| Crystal | Symmetry | Theory | Remark | Energy of mixing from FeN2 and FeS2 in the Pnnm structure [meV/atom] |
|---|---|---|---|---|
| Fe2SN3 | Pm | MS1 | doubtful: it includes the strain energy of another functional's geometry | 168.0 |